Computed values

| Compound | Space group | Functional | Result |
|---|---|---|---|
| TlBiW2O8 | C2/c | r²SCAN | thallium 6s occupation number per atom 1.9; Tl 6s-band center vs. VBM (occupied states) -2.47 eV; thallium 6p occupation number per atom 0.5; Tl 6p-band center vs. VBM (occupied states) -3.35 eV; bismuth 6s occupation number per atom 1.8; Bi 6s-band center vs. VBM (occupied states) -7.86 eV |
| Ba2Au3InGa4 | P-4m2 | r²SCAN | ⟨V_Bader⟩(Ba) 25.8 Å³; ⟨V_Bader⟩(Au) 27.8 Å³; ⟨V_Bader⟩(In) 23.8 Å³; ⟨V_Bader⟩(Ga) 18.7 Å³ |
| CaHfS3 | Pnma | r²SCAN | main component Vzz of the EFG tensor at Ca -1.88 ×10²¹ V/m²; ηQ(Ca) 0.59; abs(CQ) for Ca 1.85 MHz; max. NQR freq. (Ca) 0.382 MHz; main component Vzz of the EFG tensor at Hf 4.32 ×10²¹ V/m²; ηQ(Hf) 0.69 |
| Cr3Fe | Cmmm | r²SCAN | volume dependence of the magnetic moment, ∂ln m/∂ln V 1.69; bulk modulus −V(∂P/∂V) 85.2 GPa |
| TaI4 (tantalum tetraiodide) | P-1 | r2SCAN+rVV10 | E_f -0.5 eV atom⁻¹ |
| In2TiO5 (indium titanate) | Cmcm | r2SCAN shifted to the HSE06 gap | threshold energy for direct absorption of 1 per micrometer 4.58 eV; calculated absorption onset energy minus bandgap 0.41 eV; threshold energy for direct absorption of 10 per micrometer 4.80 eV; direct-transition absorption coefficient α(589 nm) 0.00 per μm; theoretical maximum power conversion efficiency of a 0.5 μm thick solar cell from direct absorption 0.0 % |
| Tl2NiCo3F12 | C2/m | r2SCAN+U | energy above the convex hull 55 meV/atom; calculated density 5.33 g/cm^3; ΔEf with SOC -2.165 eV atom⁻¹ |
| MgFeIn4 | Pmma | r²SCAN | iron 3d occupation number per atom 6.8; occupied Fe 3d band centre relative to EF -2.38 eV; indium 5s occupation number per atom 1.2; occupied In 5s band centre relative to EF -5.49 eV; indium 5p occupation number per atom 2.2; occupied In 5p band centre relative to EF -3.38 eV |